product complex of the gas-phase protolysis Rh(EtCp)(chd) + HI → Rh(chd)I + EtCpH, singlet; EtCpH: 1-ethylcyclopentadiene, chd: 1,3-cyclohexadiene
functional: ωB97X-D3(BJ)
Rh-C internuclear distance for the bond broken in going from reactants to products: 2.14 Å
Mayer bond order (MBO) of the Rh–C bond cleaved during the reaction: 1.98
H-I internuclear distance for the bond broken in going from reactants to products: 2.73 Å
Mayer bond order (MBO) of the H–I bond cleaved during the reaction: 0.00
Rh–I distance (bond formed in the reaction): 2.67 Å
Rh–I Mayer BO (bond made in the reaction): 0.76